Relaxed structures from a DFT study of the reaction O-Co(C5H5)* + H2O2 → O-Co(OOH)* + CpH (co-reactant's ligand exchange; following O-H* + CoCp2 → O-Co(C5H5)* + CpH; the grafted Co is bonded to one O and one OH of the surface) on α-cristobalite SiO2(101) with 4.9 single silanols per nm²

They can include metastable forms and reference structures, such as a clean host or a free molecule. Learned potentials proposed many of the starting structures, and made any amorphous part.

A slab (C5CoH22O66Si32, net moment 1 μB), relaxed in r2SCAN+rVV10 with the first 40 atoms held:
126
Lattice="12.8567 0 0 -2.0524 12.6918 0 0 0 25" pbc="T T F"
H 7.08 2.814 6
H 3.353 5.987 6
H -0.375 9.16 6
H 8.755 12.333 6
H 1.73 0.184 6.474
H 10.859 3.357 6.474
H 7.132 6.53 6.474
H 3.405 9.703 6.474
O 5.86 1.102 7.332
O 2.133 4.275 7.332
O 11.262 7.448 7.332
O 7.535 10.621 7.332
Si 6.589 2.542 7.355
Si 2.862 5.715 7.355
Si -0.866 8.888 7.355
Si 8.264 12.061 7.355
Si 2.254 0.294 7.843
O 9.266 0.518 7.774
Si 11.383 3.467 7.843
O 5.539 3.691 7.774
Si 7.656 6.64 7.843
O 1.812 6.864 7.774
Si 3.929 9.813 7.843
O 10.942 10.037 7.774
O 0 2.816 7.898
O 9.129 5.989 7.898
O 5.402 9.162 7.898
O 1.675 12.335 7.898
Si 5.232 0.017 8.345
O 2.383 1.84 8.29
Si 1.505 3.19 8.345
O 11.512 5.013 8.29
Si 10.634 6.363 8.345
O 7.785 8.186 8.29
Si 6.907 9.536 8.345
O 4.058 11.358 8.29
O 7.806 2.577 8.414
O 4.078 5.75 8.414
O 0.351 8.923 8.414
O 9.48 12.096 8.414
Si 9.108 1.722 8.847
Si 10.775 11.238 8.849
O 10.407 2.68 8.863
Si 5.376 4.889 8.854
O 6.677 5.848 8.864
Si 1.652 8.065 8.859
O 2.955 9.019 8.862
O -0.777 12.19 8.864
O 5.289 0.663 9.818
O 1.526 3.832 9.826
O 10.657 7.013 9.821
O 6.89 10.164 9.836
O 8.948 1.146 10.348
O 5.187 4.291 10.345
O 10.52 10.665 10.336
O 1.488 7.491 10.362
Si 4.571 0.42 11.238
O 9.138 5.404 11.228
O 1.716 11.718 11.184
O 0.065 2.198 11.262
Si 0.866 3.606 11.276
Si 9.965 6.795 11.255
Si 6.246 9.977 11.3
O 5.45 8.568 11.357
O 3.571 1.656 11.52
O -0.135 4.83 11.611
O 8.969 8.023 11.581
O 5.259 11.208 11.644
Si 11.06 10.87 11.848
Si 9.425 1.417 11.87
Si 5.642 4.508 11.884
Si 1.915 7.769 11.906
O -0.338 10.229 11.996
O 7.125 3.926 12.149
O 10.873 0.788 12.181
O 9.542 2.991 12.198
O 5.736 6.084 12.217
O 3.373 7.146 12.236
O 2.029 9.334 12.231
O -1.67 12.437 12.221
O 5.714 0.446 12.393
Si 12.435 1.131 12.388
O 2.022 3.604 12.409
Si 8.667 4.338 12.361
O 11.113 6.786 12.396
Si 4.934 7.464 12.429
O 7.433 10.015 12.402
Si 1.175 10.716 12.362
Si 3.338 2.708 12.729
Si -0.396 5.957 12.746
Si 8.743 9.132 12.74
Si 5.031 12.374 12.744
O 8.342 0.687 12.825
O 4.602 3.719 12.842
O 0.841 6.989 12.842
O 10.027 10.108 12.847
O 8.904 4.998 13.832
O 1.34 11.467 13.756
O -0.152 1.763 13.866
O 5.239 8.009 13.946
H 3.257 0.942 14.108
O 3.009 1.883 14.093
O 8.366 8.398 14.149
H 0.773 1.748 14.153
H 9.813 4.961 14.162
O -0.738 5.247 14.174
H 6.181 8.089 14.164
O 4.821 11.74 14.243
H -0.307 4.409 14.372
H 8.799 7.563 14.354
H -1.02 8.758 14.425
H 3.55 10.732 14.689
H 5.608 11.571 14.767
O 2.988 9.957 14.951
H -1.466 11.295 15.214
C -0.597 9.228 15.299
Co 1.143 10.36 15.276
H 4.281 8.676 15.363
C -0.827 10.584 15.718
O 3.81 9.301 15.956
H 0.81 7.699 16.081
C 0.361 8.676 16.17
C -0.065 10.834 16.897
C 0.705 9.674 17.152
H -0.025 11.762 17.444
H 1.445 9.556 17.929

A slab (C5CoH22O66Si32, net moment 1 μB), relaxed in r2SCAN+rVV10 with the first 40 atoms held:
126
Lattice="12.8567 0 0 -2.0524 12.6918 0 0 0 25" pbc="T T F"
H 7.08 2.814 6
H 3.353 5.987 6
H -0.375 9.16 6
H 8.755 12.333 6
H 1.73 0.184 6.474
H 10.859 3.357 6.474
H 7.132 6.53 6.474
H 3.405 9.703 6.474
O 5.86 1.102 7.332
O 2.133 4.275 7.332
O 11.262 7.448 7.332
O 7.535 10.621 7.332
Si 6.589 2.542 7.355
Si 2.862 5.715 7.355
Si -0.866 8.888 7.355
Si 8.264 12.061 7.355
Si 2.254 0.294 7.843
O 9.266 0.518 7.774
Si 11.383 3.467 7.843
O 5.539 3.691 7.774
Si 7.656 6.64 7.843
O 1.812 6.864 7.774
Si 3.929 9.813 7.843
O 10.942 10.037 7.774
O 0 2.816 7.898
O 9.129 5.989 7.898
O 5.402 9.162 7.898
O 1.675 12.335 7.898
Si 5.232 0.017 8.345
O 2.383 1.84 8.29
Si 1.505 3.19 8.345
O 11.512 5.013 8.29
Si 10.634 6.363 8.345
O 7.785 8.186 8.29
Si 6.907 9.536 8.345
O 4.058 11.358 8.29
O 7.806 2.577 8.414
O 4.078 5.75 8.414
O 0.351 8.923 8.414
O 9.48 12.096 8.414
Si 10.774 11.238 8.848
Si 9.104 1.719 8.852
O 10.407 2.674 8.864
Si 5.376 4.891 8.859
O 6.681 5.845 8.865
Si 1.651 8.07 8.862
O 2.959 9.015 8.862
O -0.776 12.188 8.866
O 5.322 0.655 9.815
O 1.528 3.801 9.842
O 10.658 6.995 9.828
O 6.924 10.17 9.828
O 10.507 10.666 10.333
O 8.91 1.148 10.351
O 5.176 4.336 10.368
O 1.456 7.559 10.386
O 1.772 11.642 11.128
Si 4.602 0.362 11.221
O 9.202 5.319 11.234
O 0.037 2.155 11.258
Si 0.871 3.545 11.291
Si 9.987 6.736 11.266
O 5.521 8.463 11.252
Si 6.274 9.899 11.272
O 3.572 1.58 11.483
O -0.101 4.785 11.646
O 8.966 7.938 11.609
O 5.231 11.081 11.628
Si 11.043 10.848 11.847
Si 9.372 1.347 11.889
Si 5.627 4.502 11.917
Si 1.904 7.786 11.932
O -0.339 10.226 11.963
O 10.838 0.726 12.14
O 7.118 3.933 12.146
O 3.377 7.174 12.174
O 9.486 2.909 12.284
Si 1.16 10.73 12.343
O -1.694 12.408 12.256
O 5.732 0.384 12.384
Si 12.385 1.094 12.38
O 2.023 3.485 12.43
Si 8.667 4.296 12.381
O 5.69 6.056 12.357
O 11.146 6.75 12.395
Si 4.935 7.48 12.41
O 1.998 9.332 12.382
O 7.442 9.943 12.39
Si 3.361 2.612 12.71
Si 5.01 12.234 12.742
O 8.314 0.557 12.822
O 4.602 3.644 12.839
Si -0.373 5.92 12.768
Si 8.751 9.066 12.753
O 10.036 10.047 12.838
O 0.863 6.957 12.862
O 1.262 11.628 13.662
H 3.122 0.72 13.839
O 8.895 4.999 13.836
O -0.251 1.749 13.858
O 5.172 8.217 13.851
O 3.133 1.691 14.045
H 0.634 1.649 14.229
H 9.792 4.942 14.191
O -0.719 5.218 14.197
H 6.075 8.174 14.196
O 8.402 8.352 14.174
H 4.901 10.558 14.217
O 4.772 11.517 14.197
H 8.744 7.463 14.322
H -0.647 9.054 14.336
H -0.324 4.359 14.38
C -0.234 9.416 15.267
H 3.453 11.877 15.256
Co 1.144 10.936 15.399
H 4.213 1.041 15.465
H 1.561 8.112 15.567
H -1.652 11.063 15.813
C 0.93 8.913 15.92
O 2.723 11.927 15.923
C -0.777 10.482 16.06
O 4.718 0.678 16.221
C 1.143 9.714 17.063
C 0.077 10.675 17.164
H 1.989 9.652 17.73
H -0.021 11.43 17.929

A slab (C5CoH22O66Si32, net moment 1 μB), relaxed in r2SCAN+rVV10 with the first 40 atoms held:
126
Lattice="12.8567 0 0 -2.0524 12.6918 0 0 0 25" pbc="T T F"
H 7.08 2.814 6
H 3.353 5.987 6
H -0.375 9.16 6
H 8.755 12.333 6
H 1.73 0.184 6.474
H 10.859 3.357 6.474
H 7.132 6.53 6.474
H 3.405 9.703 6.474
O 5.86 1.102 7.332
O 2.133 4.275 7.332
O 11.262 7.448 7.332
O 7.535 10.621 7.332
Si 6.589 2.542 7.355
Si 2.862 5.715 7.355
Si -0.866 8.888 7.355
Si 8.264 12.061 7.355
Si 2.254 0.294 7.843
O 9.266 0.518 7.774
Si 11.383 3.467 7.843
O 5.539 3.691 7.774
Si 7.656 6.64 7.843
O 1.812 6.864 7.774
Si 3.929 9.813 7.843
O 10.942 10.037 7.774
O 0 2.816 7.898
O 9.129 5.989 7.898
O 5.402 9.162 7.898
O 1.675 12.335 7.898
Si 5.232 0.017 8.345
O 2.383 1.84 8.29
Si 1.505 3.19 8.345
O 11.512 5.013 8.29
Si 10.634 6.363 8.345
O 7.785 8.186 8.29
Si 6.907 9.536 8.345
O 4.058 11.358 8.29
O 7.806 2.577 8.414
O 4.078 5.75 8.414
O 0.351 8.923 8.414
O 9.48 12.096 8.414
Si 5.381 4.895 8.846
Si 9.105 1.719 8.851
O 10.409 2.673 8.865
O 6.681 5.851 8.863
Si 1.65 8.065 8.853
O 2.954 9.018 8.864
Si 10.775 11.237 8.852
O -0.776 12.19 8.866
O 5.241 0.643 9.832
O 1.542 3.797 9.843
O 10.679 7.011 9.818
O 6.916 10.191 9.822
O 8.904 1.15 10.349
O 5.21 4.317 10.343
O 1.467 7.477 10.348
O 10.531 10.662 10.341
O 9.274 5.291 11.205
O 5.502 8.5 11.225
Si 4.6 0.378 11.292
O 0.123 2.095 11.258
Si 0.899 3.516 11.293
Si 10.027 6.724 11.258
Si 6.285 9.917 11.277
O 1.775 11.653 11.266
O -0.128 4.716 11.642
O 8.98 7.897 11.613
O 3.597 1.595 11.657
O 5.259 11.095 11.687
Si 9.424 1.336 11.871
Si 5.722 4.533 11.862
Si 1.957 7.68 11.878
Si 11.081 10.798 11.858
O -0.309 10.155 11.963
O 10.886 0.687 12.058
O 7.191 3.913 12.099
O 3.435 7.064 12.107
O 5.838 6.097 12.244
O 9.567 2.894 12.274
O 2.063 9.231 12.289
O -1.653 12.353 12.298
O 5.794 0.426 12.386
Si 12.427 1.042 12.366
O 2.046 3.525 12.438
Si 8.738 4.275 12.354
O 11.194 6.742 12.379
Si 4.976 7.457 12.352
O 7.468 9.916 12.378
Si 1.198 10.607 12.385
O 8.38 0.573 12.841
Si 3.421 2.744 12.783
O 4.674 3.764 12.817
Si -0.351 5.873 12.751
O 0.928 6.86 12.829
Si 8.768 9.032 12.75
O 10.059 10 12.835
Si 5.058 12.272 12.778
O -0.275 1.726 13.84
O 8.947 4.989 13.808
O 5.164 8.138 13.823
O 1.303 11.295 13.81
H 9.845 4.941 14.165
O -0.712 5.202 14.193
H 6.071 8.182 14.154
O 8.407 8.314 14.168
H 0.517 1.501 14.337
O 3.253 2.109 14.273
H 8.704 7.404 14.281
H 4.597 10.723 14.331
O 4.83 11.658 14.278
H -0.294 4.362 14.404
H 4.072 2.024 14.787
H 0.39 8.286 14.938
H 3.08 8.336 14.994
H 3.326 0.241 15.082
H 3.55 12.664 15.277
Co 1.631 10.712 15.524
C 0.99 8.775 15.69
C 2.424 8.798 15.716
O 5.07 0.607 15.809
O 1.694 12.589 15.903
C 0.504 9.508 16.81
C 2.826 9.585 16.816
H -0.53 9.678 17.067
H 3.839 9.823 17.104
C 1.634 10.048 17.47
H 1.609 10.732 18.306

A slab (C5CoH22O66Si32, net moment 3 μB), relaxed in r2SCAN+rVV10 with the first 40 atoms held:
126
Lattice="12.8567 0 0 -2.0524 12.6918 0 0 0 25" pbc="T T F"
H 7.08 2.814 6
H 3.353 5.987 6
H -0.375 9.16 6
H 8.755 12.333 6
H 1.73 0.184 6.474
H 10.859 3.357 6.474
H 7.132 6.53 6.474
H 3.405 9.703 6.474
O 5.86 1.102 7.332
O 2.133 4.275 7.332
O 11.262 7.448 7.332
O 7.535 10.621 7.332
Si 6.589 2.542 7.355
Si 2.862 5.715 7.355
Si -0.866 8.888 7.355
Si 8.264 12.061 7.355
Si 2.254 0.294 7.843
O 9.266 0.518 7.774
Si 11.383 3.467 7.843
O 5.539 3.691 7.774
Si 7.656 6.64 7.843
O 1.812 6.864 7.774
Si 3.929 9.813 7.843
O 10.942 10.037 7.774
O 0 2.816 7.898
O 9.129 5.989 7.898
O 5.402 9.162 7.898
O 1.675 12.335 7.898
Si 5.232 0.017 8.345
O 2.383 1.84 8.29
Si 1.505 3.19 8.345
O 11.512 5.013 8.29
Si 10.634 6.363 8.345
O 7.785 8.186 8.29
Si 6.907 9.536 8.345
O 4.058 11.358 8.29
O 7.806 2.577 8.414
O 4.078 5.75 8.414
O 0.351 8.923 8.414
O 9.48 12.096 8.414
Si 10.783 11.24 8.85
Si 9.106 1.719 8.851
O 10.406 2.677 8.863
Si 5.376 4.888 8.85
O 6.676 5.849 8.866
Si 1.65 8.067 8.858
O 2.959 9.014 8.863
O -0.776 12.198 8.862
O 5.279 0.68 9.808
O 1.535 3.843 9.819
O 10.623 7.002 9.833
O 6.901 10.154 9.838
O 8.933 1.13 10.346
O 5.178 4.274 10.332
O 10.605 10.666 10.349
O 1.449 7.526 10.367
Si 4.589 0.4 11.235
O 0.052 2.2 11.22
O 1.814 11.651 11.175
Si 0.863 3.601 11.259
O 9.16 5.378 11.282
Si 9.975 6.775 11.291
Si 6.259 9.953 11.3
O 5.477 8.538 11.358
O 3.541 1.591 11.546
O -0.138 4.821 11.597
O 5.253 11.169 11.636
O 8.984 7.997 11.672
Si 9.422 1.367 11.872
Si 5.651 4.464 11.867
Si 1.925 7.736 11.905
Si -1.716 10.903 11.862
O 10.886 0.747 12.14
O 7.129 3.868 12.114
O 3.389 7.079 12.116
O -0.257 10.286 12.098
O 9.541 2.938 12.211
O 5.765 6.038 12.211
O -1.622 12.475 12.216
O 2.078 9.281 12.328
O 5.755 0.484 12.362
Si 12.433 1.142 12.359
O 2.02 3.586 12.39
Si 8.664 4.284 12.378
O 11.147 6.781 12.405
Si 4.934 7.407 12.387
O 7.456 10.015 12.391
Si 1.288 10.705 12.413
Si 3.326 2.685 12.722
Si 5.021 12.335 12.737
O 8.366 0.605 12.836
O 4.604 3.679 12.821
Si -0.379 5.929 12.754
Si 8.791 9.185 12.751
O 10.081 10.143 12.831
O 0.876 6.941 12.851
O -0.186 1.815 13.825
O 1.539 11.497 13.763
O 8.843 4.897 13.873
O 5.185 7.918 13.925
H 3.227 0.965 14.143
H 0.726 1.775 14.148
O 2.988 1.907 14.111
H 9.746 4.92 14.212
O -0.719 5.195 14.168
O 8.433 8.609 14.247
O 4.682 11.673 14.198
H -0.353 4.316 14.314
H 6.013 7.585 14.291
H 9.092 8.088 14.714
H 5.4 11.181 14.679
H 7.224 9.764 15.119
Co 2.785 11.648 15.173
O 6.507 10.284 15.536
H 5.175 8.939 15.565
O 5.78 9.261 16.258
H 3.008 0.699 16.638
H 5.646 1.19 16.82
C 1.725 12.655 16.813
C 5.173 0.223 16.902
H 0.582 10.743 16.943
C 1.527 11.261 17.001
C 3.777 11.677 17.149
C 2.795 10.657 17.19
H 4.841 11.527 17.253
H 2.984 9.607 17.354

A slab (C5CoH20O64Si32, net moment 3 μB), relaxed in r2SCAN+rVV10 with the first 40 atoms held:
122
Lattice="12.8567 0 0 -2.0524 12.6918 0 0 0 25" pbc="T T F"
H 7.08 2.814 6
H 3.353 5.987 6
H -0.375 9.16 6
H 8.755 12.333 6
H 1.73 0.184 6.474
H 10.859 3.357 6.474
H 7.132 6.53 6.474
H 3.405 9.703 6.474
O 5.86 1.102 7.332
O 2.133 4.275 7.332
O 11.262 7.448 7.332
O 7.535 10.621 7.332
Si 6.589 2.542 7.355
Si 2.862 5.715 7.355
Si -0.866 8.888 7.355
Si 8.264 12.061 7.355
Si 2.254 0.294 7.843
O 9.266 0.518 7.774
Si 11.383 3.467 7.843
O 5.539 3.691 7.774
Si 7.656 6.64 7.843
O 1.812 6.864 7.774
Si 3.929 9.813 7.843
O 10.942 10.037 7.774
O 0 2.816 7.898
O 9.129 5.989 7.898
O 5.402 9.162 7.898
O 1.675 12.335 7.898
Si 5.232 0.017 8.345
O 2.383 1.84 8.29
Si 1.505 3.19 8.345
O 11.512 5.013 8.29
Si 10.634 6.363 8.345
O 7.785 8.186 8.29
Si 6.907 9.536 8.345
O 4.058 11.358 8.29
O 7.806 2.577 8.414
O 4.078 5.75 8.414
O 0.351 8.923 8.414
O 9.48 12.096 8.414
Si 9.106 1.72 8.851
O 10.407 2.676 8.864
Si 5.376 4.889 8.854
O 6.678 5.847 8.864
Si 1.652 8.067 8.859
O 2.956 9.018 8.862
Si 10.779 11.238 8.853
O -0.777 12.194 8.863
O 5.277 0.674 9.811
O 1.521 3.825 9.829
O 10.648 7.003 9.825
O 6.909 10.17 9.831
O 5.181 4.301 10.347
O 10.568 10.665 10.348
O 8.921 1.147 10.353
O 1.471 7.523 10.372
O 1.713 11.693 11.144
Si 4.544 0.413 11.218
O 9.15 5.372 11.24
O 0.019 2.204 11.253
Si 0.844 3.6 11.272
Si 9.96 6.776 11.26
O 5.452 8.527 11.28
Si 6.24 9.94 11.276
O 3.532 1.634 11.513
O -0.141 4.838 11.599
O 8.956 7.999 11.584
O 5.228 11.158 11.613
Si 9.38 1.383 11.888
Si 5.624 4.508 11.892
Si 1.908 7.769 11.917
Si 11.057 10.886 11.878
O -0.332 10.281 12.109
O 10.839 0.769 12.179
O 9.489 2.951 12.249
O 7.105 3.926 12.159
O 3.37 7.147 12.209
O -1.694 12.458 12.236
O 5.719 6.078 12.252
O 2.025 9.33 12.297
O 5.699 0.451 12.362
Si 12.393 1.144 12.387
O 1.994 3.581 12.412
Si 8.649 4.323 12.378
O 11.11 6.784 12.398
Si 4.931 7.475 12.41
O 7.403 9.979 12.403
Si 1.206 10.736 12.378
Si 3.314 2.691 12.723
Si -0.403 5.952 12.748
Si 8.731 9.115 12.739
Si 4.979 12.32 12.705
O 8.306 0.607 12.827
O 4.577 3.703 12.829
O 0.84 6.98 12.849
O 10 10.11 12.835
O 1.486 11.532 13.731
O 8.889 5.003 13.841
O -0.211 1.803 13.856
O 5.219 8.11 13.882
H 3.231 0.914 14.073
O 3.011 1.862 14.09
H 0.701 1.751 14.176
H 9.797 4.96 14.171
O -0.744 5.221 14.164
H 6.146 8.094 14.16
O 8.379 8.381 14.153
O 4.647 11.623 14.173
H -0.338 4.365 14.336
H 8.769 7.515 14.314
H 5.284 10.971 14.487
Co 2.725 10.975 15.033
H 2.637 8.021 15.454
C 2.605 8.95 16.003
H 0.428 9.388 16.136
H 4.762 9.376 16.341
C 1.443 9.661 16.385
C 3.733 9.682 16.457
C 1.843 10.852 17.044
C 3.265 10.866 17.101
H 1.186 11.612 17.438
H 3.874 11.622 17.574

A slab (CoH16O66Si32, net moment 1 μB), relaxed in r2SCAN+rVV10 with the first 40 atoms held:
115
Lattice="12.8567 0 0 -2.0524 12.6918 0 0 0 25" pbc="T T F"
H 7.08 2.814 6
H 3.353 5.987 6
H -0.375 9.16 6
H 8.755 12.333 6
H 1.73 0.184 6.474
H 10.859 3.357 6.474
H 7.132 6.53 6.474
H 3.405 9.703 6.474
O 5.86 1.102 7.332
O 2.133 4.275 7.332
O 11.262 7.448 7.332
O 7.535 10.621 7.332
Si 6.589 2.542 7.355
Si 2.862 5.715 7.355
Si -0.866 8.888 7.355
Si 8.264 12.061 7.355
Si 2.254 0.294 7.843
O 9.266 0.518 7.774
Si 11.383 3.467 7.843
O 5.539 3.691 7.774
Si 7.656 6.64 7.843
O 1.812 6.864 7.774
Si 3.929 9.813 7.843
O 10.942 10.037 7.774
O 0 2.816 7.898
O 9.129 5.989 7.898
O 5.402 9.162 7.898
O 1.675 12.335 7.898
Si 5.232 0.017 8.345
O 2.383 1.84 8.29
Si 1.505 3.19 8.345
O 11.512 5.013 8.29
Si 10.634 6.363 8.345
O 7.785 8.186 8.29
Si 6.907 9.536 8.345
O 4.058 11.358 8.29
O 7.806 2.577 8.414
O 4.078 5.75 8.414
O 0.351 8.923 8.414
O 9.48 12.096 8.414
Si 9.111 1.725 8.837
O 10.408 2.681 8.863
Si 5.376 4.892 8.859
O 6.679 5.845 8.864
Si 1.649 8.066 8.864
O 2.956 9.018 8.861
Si 10.771 11.235 8.851
O -0.776 12.185 8.864
O 1.512 3.818 9.829
O 10.655 7.013 9.818
O 6.941 10.156 9.833
O 5.313 0.597 9.864
O 8.938 1.144 10.33
O 10.479 10.666 10.33
O 5.178 4.317 10.358
O 1.457 7.531 10.375
O 1.668 11.61 11.103
Si 4.529 0.299 11.24
O 9.133 5.384 11.205
Si 9.962 6.775 11.249
O 5.465 8.488 11.242
O 0.037 2.163 11.25
Si 0.847 3.568 11.276
Si 6.273 9.885 11.267
O 3.591 1.557 11.576
O -0.151 4.786 11.627
O 8.96 7.994 11.584
O 5.282 11.128 11.594
Si 9.398 1.423 11.851
Si 5.623 4.507 11.908
Si 1.883 7.758 11.93
Si 10.986 10.855 11.855
O -0.421 10.184 11.985
O 7.112 3.932 12.15
O 10.828 0.768 12.179
O 9.519 2.986 12.201
O 3.362 7.17 12.183
O -1.716 12.418 12.23
O 5.694 6.068 12.309
O 1.943 9.314 12.345
Si 1.072 10.688 12.338
Si 12.392 1.115 12.39
O 2.025 3.542 12.383
Si 8.656 4.343 12.356
O 11.109 6.757 12.385
Si 4.919 7.482 12.411
O 7.394 9.928 12.426
O 5.613 0.152 12.515
Si 3.33 2.657 12.747
Si 5.094 12.254 12.712
O 8.25 0.71 12.752
O 4.598 3.662 12.836
Si -0.415 5.918 12.759
O 0.842 6.923 12.846
Si 8.724 9.071 12.771
O 9.963 10.1 12.855
O 1.148 11.584 13.666
O 8.906 5.017 13.816
O 5.197 8.195 13.845
O -0.22 1.77 13.857
H 3.074 0.895 14.098
O 3.006 1.867 14.126
H 0.679 1.72 14.208
H 9.81 4.957 14.158
O -0.8 5.219 14.177
H 6.077 8.071 14.224
O 8.387 8.322 14.171
O 4.963 11.64 14.241
Co 2.956 11.692 14.185
H 8.784 7.461 14.341
H 5.224 10.728 14.433
H -0.319 4.434 14.453
H 0.98 10.665 15.37
O 2.855 10.684 15.573
O 1.553 10.342 16.09

A slab (CoH16O66Si32, net moment 1 μB), relaxed in r2SCAN+rVV10 with the first 40 atoms held:
115
Lattice="12.8567 0 0 -2.0524 12.6918 0 0 0 25" pbc="T T F"
H 7.08 2.814 6
H 3.353 5.987 6
H -0.375 9.16 6
H 8.755 12.333 6
H 1.73 0.184 6.474
H 10.859 3.357 6.474
H 7.132 6.53 6.474
H 3.405 9.703 6.474
O 5.86 1.102 7.332
O 2.133 4.275 7.332
O 11.262 7.448 7.332
O 7.535 10.621 7.332
Si 6.589 2.542 7.355
Si 2.862 5.715 7.355
Si -0.866 8.888 7.355
Si 8.264 12.061 7.355
Si 2.254 0.294 7.843
O 9.266 0.518 7.774
Si 11.383 3.467 7.843
O 5.539 3.691 7.774
Si 7.656 6.64 7.843
O 1.812 6.864 7.774
Si 3.929 9.813 7.843
O 10.942 10.037 7.774
O 0 2.816 7.898
O 9.129 5.989 7.898
O 5.402 9.162 7.898
O 1.675 12.335 7.898
Si 5.232 0.017 8.345
O 2.383 1.84 8.29
Si 1.505 3.19 8.345
O 11.512 5.013 8.29
Si 10.634 6.363 8.345
O 7.785 8.186 8.29
Si 6.907 9.536 8.345
O 4.058 11.358 8.29
O 7.806 2.577 8.414
O 4.078 5.75 8.414
O 0.351 8.923 8.414
O 9.48 12.096 8.414
Si 9.112 1.726 8.834
O 10.407 2.683 8.862
Si 5.375 4.888 8.854
O 6.676 5.847 8.864
Si 1.651 8.066 8.865
O 2.957 9.018 8.86
Si 10.771 11.236 8.854
O -0.776 12.186 8.864
O 1.519 3.823 9.827
O 10.666 7.016 9.816
O 6.891 10.156 9.841
O 5.321 0.613 9.852
O 8.949 1.141 10.324
O 5.178 4.272 10.335
O 10.482 10.68 10.34
O 1.48 7.523 10.379
O 1.689 11.621 11.1
Si 4.532 0.322 11.225
O 0.042 2.172 11.245
O 9.096 5.425 11.191
Si 9.958 6.794 11.241
Si 0.853 3.576 11.273
O 5.433 8.547 11.335
Si 6.26 9.937 11.305
O 3.566 1.573 11.526
O -0.145 4.797 11.616
O 8.977 8.031 11.562
O 5.304 11.19 11.689
Si 9.414 1.46 11.836
Si 5.625 4.478 11.879
Si 1.879 7.767 11.94
Si 11.002 10.87 11.863
O -0.403 10.211 11.981
O 9.558 3.032 12.14
O 7.117 3.917 12.138
O 10.833 0.79 12.181
O 5.691 6.054 12.214
O 3.351 7.17 12.249
O -1.713 12.433 12.243
Si 8.655 4.358 12.332
O 1.946 9.324 12.331
Si 1.092 10.709 12.347
Si 12.397 1.132 12.391
O 2.024 3.547 12.388
O 11.095 6.75 12.387
Si 4.918 7.451 12.422
O 7.417 9.959 12.426
O 5.61 0.235 12.498
Si 3.329 2.646 12.725
O 8.258 0.807 12.757
O 4.6 3.65 12.823
Si -0.422 5.919 12.753
O 0.822 6.94 12.846
Si 8.738 9.093 12.76
Si 5.095 12.356 12.775
O 9.987 10.106 12.869
O 1.172 11.607 13.669
O 8.903 5.013 13.801
O -0.215 1.803 13.852
O 5.269 7.999 13.925
H 3.02 0.841 14.008
O 3.031 1.818 14.088
H 9.809 4.957 14.137
H 6.213 8.005 14.149
O 8.366 8.314 14.141
Co 2.98 11.698 14.136
H 0.676 1.725 14.216
O -0.793 5.2 14.166
H 8.8 7.473 14.325
O 4.917 11.911 14.332
H -0.362 4.367 14.381
H 4.995 11.027 14.864
H 4.529 9.114 15.105
O 2.981 10.233 15.099
O 4.336 9.929 15.617

A slab (CoH16O66Si32, net moment 3 μB), relaxed in r2SCAN+rVV10 with the first 40 atoms held:
115
Lattice="12.8567 0 0 -2.0524 12.6918 0 0 0 25" pbc="T T F"
H 7.08 2.814 6
H 3.353 5.987 6
H -0.375 9.16 6
H 8.755 12.333 6
H 1.73 0.184 6.474
H 10.859 3.357 6.474
H 7.132 6.53 6.474
H 3.405 9.703 6.474
O 5.86 1.102 7.332
O 2.133 4.275 7.332
O 11.262 7.448 7.332
O 7.535 10.621 7.332
Si 6.589 2.542 7.355
Si 2.862 5.715 7.355
Si -0.866 8.888 7.355
Si 8.264 12.061 7.355
Si 2.254 0.294 7.843
O 9.266 0.518 7.774
Si 11.383 3.467 7.843
O 5.539 3.691 7.774
Si 7.656 6.64 7.843
O 1.812 6.864 7.774
Si 3.929 9.813 7.843
O 10.942 10.037 7.774
O 0 2.816 7.898
O 9.129 5.989 7.898
O 5.402 9.162 7.898
O 1.675 12.335 7.898
Si 5.232 0.017 8.345
O 2.383 1.84 8.29
Si 1.505 3.19 8.345
O 11.512 5.013 8.29
Si 10.634 6.363 8.345
O 7.785 8.186 8.29
Si 6.907 9.536 8.345
O 4.058 11.358 8.29
O 7.806 2.577 8.414
O 4.078 5.75 8.414
O 0.351 8.923 8.414
O 9.48 12.096 8.414
Si 9.107 1.721 8.849
O 10.407 2.677 8.864
Si 5.376 4.888 8.851
O 6.676 5.848 8.864
Si 1.653 8.067 8.861
O 2.955 9.022 8.861
Si 10.778 11.238 8.853
O -0.775 12.191 8.864
O 5.267 0.666 9.815
O 1.524 3.837 9.823
O 10.659 7.009 9.821
O 6.886 10.174 9.832
O 8.927 1.147 10.349
O 5.186 4.269 10.332
O 10.553 10.674 10.349
O 1.499 7.521 10.378
Si 4.564 0.428 11.24
O 0.063 2.194 11.248
O 9.143 5.393 11.229
O 1.737 11.703 11.22
Si 0.854 3.608 11.267
Si 9.965 6.788 11.254
O 5.433 8.565 11.323
Si 6.24 9.97 11.293
O 3.54 1.641 11.538
O -0.153 4.828 11.595
O 8.97 8.02 11.568
O 5.247 11.194 11.658
Si 9.41 1.404 11.874
Si 5.646 4.497 11.867
Si 1.922 7.756 11.931
Si 11.055 10.884 11.877
O 7.125 3.914 12.14
O -0.335 10.261 12.072
O 10.865 0.776 12.152
O 9.533 2.976 12.209
O 5.745 6.077 12.17
O -1.675 12.451 12.249
O 3.386 7.15 12.255
O 2.026 9.318 12.317
O 5.725 0.487 12.371
Si 12.417 1.143 12.384
O 2.013 3.619 12.398
Si 8.666 4.329 12.362
O 11.113 6.788 12.393
Si 4.955 7.457 12.411
O 7.422 9.995 12.395
Si 1.186 10.709 12.398
Si 3.324 2.724 12.725
Si -0.407 5.944 12.745
Si 8.738 9.121 12.734
Si 5.017 12.37 12.745
O 8.34 0.661 12.835
O 4.598 3.721 12.827
O 0.846 6.959 12.842
O 10.012 10.107 12.847
O -0.206 1.814 13.849
O 8.896 4.995 13.83
O 1.381 11.442 13.812
O 5.34 7.993 13.91
H 3.193 0.977 14.11
O 3.001 1.927 14.108
H 6.297 7.987 14.085
O 8.352 8.366 14.129
H 0.698 1.772 14.189
H 9.799 4.944 14.174
O -0.762 5.217 14.158
O 4.67 11.756 14.221
H 8.815 7.551 14.349
H -0.344 4.371 14.351
H 5.175 11.076 14.791
Co 2.844 11.162 14.888
H 5.032 9.117 15.334
O 5.08 9.948 15.848
O 3.648 10.167 16.139
